First-principles data

PBEsol on HSE06 geometries run on 3C-silicon carbide, Mn_Si, 3C polytype, charge -1, spin 2, about Cs symmetry, nucleus: Si with 4 C at 1.83 to 1.89 Å, 3.11 Å from the atom with the most spin (remark: the isotropic part lacks core polarization) finished: isotropic ²⁹Si hyperfine coupling a = -6.60 MHz, axial ²⁹Si hyperfine coupling b (A∥ = a + 2b) = -0.45 MHz